Crystal & Space group & Functional & Energy of mixing ΔE$_{mix}$ (reference states: YPt$_{5}$Al$_{2}$ and YPt$_{5}$Ga$_{2}$, both in space group I4/mmm) [meV atom⁻¹] \\
\hline
YPt$_{5}$AlGa & #42 & PET-OMAD-S (machine-learned potential) & 1.421 \\